First-principles data

* amorphous InGaZnO4 quenched at 3 K/ps, O atom (neighbours In at 2.06 Å (which has 6 O), In at 2.07 Å (5 O), In at 2.09 Å (5 O)), pristine structure from quench run 2, 1 eV line broadening, absolute energy scale set by the measured peak of ZnO: r2SCAN with a full core hole (remark: such values missed their lab check; a learned potential made the glass) photon energy of the 5th of 5 absorption maxima at the oxygen K edge 545.3 eV